Computed values

formula  symmetry  case  method  remark  result
rhombohedral barium metatitanate  R3m  ε_biax = -1.5% in the (0001) plane  DFT-PBE  -  elastic strain energy 5.942 meV per atom; mean in-plane normal stress in the tension-positive convention -4.548 GPa
19H-SiC  P3m1  +2.4% biaxial strain in the (0001) plane  DFT-PBE  doubtful  elastic strain energy 20.57 meV per atom
In4Se3S  P-6m2  -  PBE+D3  -  average electron effective mass 0.08 m₀
ScAlN2  P-6m2  +3% shear strain between [1-100] and [0001]  DFT (LDA)  -  elastic strain energy 5.043 meV per atom; shear stress 4.729 GPa